Computed values

r2SCAN + one-dimensional multiphonon theory with HSE06 coupling gives a complex of an yttrium dopant on an aluminum site and an oxygen monovacancy in α-Al2O3 (M_tot = 1 μ_B at q = +1, M_tot = 0 μ_B at q = 0) (remark: such values missed their lab check badly, and real capture can be far faster) a direct multiphonon capture cross-section at 300 K (hole capture at charge 0) of 1.4e-22 cm².